DFT results

Formula & Symmetry & Case & Theory & Remark & Result \\
\hline
LiGaSSe & Pmn21 & As substituting for Se, 25% As & HSE & doubtful: a missing or small moment may come from starting with too little spin, or none & computed widest gap near the Fermi level 0.588 eV; computed gap between filled and empty levels 0.000 eV; net spin moment of the cell 0.000 μB; largest spin moment on one atom 0.000 μB \\
Li$_3$GaAl$_2$O$_6$ (lithium gallium aluminum oxide) & C2/m & - & r²SCAN & - & computed widest gap near the Fermi level 6.040 eV; computed gap between filled and empty levels 6.040 eV \\